According to r2SCAN+rVV10, Mg-substituted polar orthorhombic HfO2 with Mg on 3.12% of cation sites and 1.56% of the O sites vacant to compensate it ((111) film with εxx = εyy = +2% in the film plane, one quasirandom Hf31MgO63 supercell, monodomain, index 1 for the long axis, index 3 for the polarization direction relative to fluorite) has a piezoelectric tensor component e33 at fixed internal coordinates of 0.57 C m⁻², an internal-strain term of e33 of -1.81 C m⁻² and a C33 (clamped-ion) of 431 GPa.

According to r2SCAN+rVV10, wurtzite GaN ((0001) film at -1% biaxial strain, single domain) has a piezoelectric tensor component e33 at fixed internal coordinates of -0.90 C m⁻², an internal-strain term of e33 of 1.59 C m⁻² and a C33 (clamped-ion) of 485 GPa.

At the r2SCAN+rVV10 level, wurtzite Zn0.67Mg0.33O:La with 12.5% cation-site substitution and 6.25% of cation sites vacant for charge compensation (cell and ions relaxed to zero stress, one Zn23Mg16La6O48 SQS cell, single ferroelectric domain) shows a piezoelectric tensor component e33 at fixed internal coordinates of -0.36 C m⁻², an internal-strain term of e33 of 1.82 C m⁻² and a C33 (clamped-ion) of 260 GPa.

At the r2SCAN+rVV10 level, Pca2₁ ZrO2 ((101)-oriented film, ε = +3% (biaxial), monodomain, x1 along the long cell axis, x3 along P referenced to fluorite) (remark: functionals disagree widely) shows a piezoelectric tensor component e33 at fixed internal coordinates of 0.61 C m⁻² and an internal-strain term of e33 of -3.10 C m⁻².

At the r2SCAN+rVV10 level, wurtzite Al0.67Sc0.33N with Mg on 2.08% of the cation sites and Ti on 2.08% of the cation sites (stress-free, one quasi-random Al30Sc16TiMgN48 cell, single domain) shows a piezoelectric tensor component e33 at fixed internal coordinates of -0.52 C m⁻², an internal-strain term of e33 of 3.16 C m⁻² and a C33 (clamped-ion) of 356 GPa.

At the r2SCAN+rVV10 level, Y-doped wurtzite AlN with Y on 16.7% of cation sites, filling adjacent (0001) planes one after another (Al40Y8N48 supercell, cell relaxed to zero stress, no domain walls) shows a piezoelectric tensor component e33 at fixed internal coordinates of -0.52 C m⁻², an internal-strain term of e33 of 1.84 C m⁻² and a C33 (clamped-ion) of 407 GPa.

According to r2SCAN+rVV10, wurtzite ZnO with Cd on 16.7% of the cation sites (stress-free, one quasi-random Zn40Cd8O48 cell, single domain) has a piezoelectric tensor component e33 at fixed internal coordinates of -0.67 C m⁻², an internal-strain term of e33 of 2.08 C m⁻² and a C33 (clamped-ion) of 291 GPa.

According to r2SCAN+rVV10, polar o-HfO2 (Pca21) with 12.5% La on the cation sublattice in adjacent-site clusters and 3.12% compensating vacancies on the O sublattice (σ = 0, Hf28La4O62 simulation cell, monodomain, direction 1 = longest axis, direction 3 = +P defined from the fluorite structure) (remark: the polar phase is strongly distorted; functionals disagree widely) has a piezoelectric tensor component e33 at fixed internal coordinates of 0.51 C m⁻² and an internal-strain term of e33 of -1.51 C m⁻².

According to r2SCAN+rVV10, wurtzite AlN with 16.7% Ca and 16.7% Hf on the cation sublattice (cell and ions relaxed to zero stress, one Al32Ca8Hf8N48 SQS cell, single ferroelectric domain) has a piezoelectric tensor component e33 at fixed internal coordinates of -0.50 C m⁻², an internal-strain term of e33 of 2.24 C m⁻² and a C33 (clamped-ion) of 373 GPa.

At the r2SCAN+rVV10 level, polar orthorhombic (Pca21) Hf0.5Zr0.5O2 with Ga on 6.25% of the cation sites and Ta on 6.25% of the cation sites (fully relaxed, one Hf14Zr14Ga2Ta2O64 special quasirandom structure (SQS), single-domain, x_1 along the long axis and x_3 along P, with P referenced to fluorite) shows a piezoelectric tensor component e33 at fixed internal coordinates of 0.62 C m⁻², an internal-strain term of e33 of -2.29 C m⁻² and a C33 (clamped-ion) of 446 GPa.

At the r2SCAN+rVV10 level, Pca2₁ Hf0.5Zr0.5O2 with 6.25% Sc on cation sites and 3.12% F on anion sites (fully relaxed, one Hf15Zr15Sc2O62F2 special quasirandom structure (SQS), single-domain, x_1 along the long axis and x_3 along P, with P referenced to fluorite) shows a piezoelectric tensor component e33 at fixed internal coordinates of 0.61 C m⁻², an internal-strain term of e33 of -2.00 C m⁻² and a C33 (clamped-ion) of 431 GPa.

According to r2SCAN+rVV10, B-doped wurtzite GaN with B on 12.5% of cation sites (cell and ions relaxed to zero stress, one Ga42B6N48 SQS cell, single ferroelectric domain) (remark: functionals disagree widely) has a piezoelectric tensor component e33 at fixed internal coordinates of -0.87 C m⁻² and an internal-strain term of e33 of 1.15 C m⁻².